Computed values

Crystal  Symmetry  Case  Method  Remark  Work-function shift Δφ with respect to the clean surface [eV]
Co  Fm-3m, No. 225  Ag impurity on the (111) surface, vicinal (332) face without reconstruction, 11.3 Å terraces separated by close-packed B ledges (triangular microfacets), one ledge-attached Ag adatom per 7.3 Å of ledge  PBEsol  converged only to about 0.04 eV  -0.19
Mo  Im-3m, No. 229  Zn impurity on the (110) surface, Zn adatom at the step of unreconstructed vicinal (5 4 -1), 11.5 Å wide terraces, one Zn every 8.1 Å along the [1-11] step direction  PBEsol  converged only to about 0.04 eV  0.01